Computed values

Hf<sub>5</sub>Zr<sub>2</sub>C<sub>7</sub> in C2/m was studied in PBEsol, where its minimum distance from Zr to its nearest neighbors equals 2.322 Å and its longest Zr bond length in the first coordination shell equals 2.330 Å. CaZrTa<sub>2</sub>O<sub>8</sub> in C2 was studied in PBEsol, where its minimum distance from Zr to its nearest neighbors equals 2.137 Å and its longest Zr bond length in the first coordination shell equals 2.366 Å. MgLa2ZrO6 in P21/c was studied in PBEsol, where its minimum distance from Zr to its nearest neighbors equals 2.080 Å and its longest Zr bond length in the first coordination shell equals 2.095 Å. ZrTi<sub>3</sub>Si<sub>3</sub>Ge in Pm was studied in r²SCAN, where its minimum distance from Zr to its nearest neighbors equals 2.634 Å and its longest Zr bond length in the first coordination shell equals 2.944 Å. Within LDA, ZrMoRu<sub>2</sub>N<sub>2</sub> in P4mm (remark: doubtful) is found to have a minimum distance from Zr to its nearest neighbors of 2.135 Å and a longest Zr bond length in the first coordination shell of 2.135 Å. Within PBE, HfZrO4 in P21/m is found to have a minimum distance from Zr to its nearest neighbors of 2.076 Å and a longest Zr bond length in the first coordination shell of 2.081 Å.